DFT results

[DFT-PBEsol] titanium monosulfide [P6₃/mmc], applied [11-20]–[1-100] shear of +1.5%: lowest q = 0 optical phonon frequency ν_opt (minus sign if imaginary) = 253.6 cm-1
[DFT-PBEsol] W2Mo2Si7Ge [I4mm]: lowest q = 0 optical phonon frequency ν_opt (minus sign if imaginary) = 152.0 cm-1
[DFT (LDA)] Ti6As [P-31m]: lowest q = 0 optical phonon frequency ν_opt (minus sign if imaginary) = -58.16 cm-1
[DFT-PBEsol] FeCr2S4 [C2/m], -2.4% biaxial strain in the (001) plane, other dimensions held: lowest q = 0 optical phonon frequency ν_opt (minus sign if imaginary) = 178.2 cm-1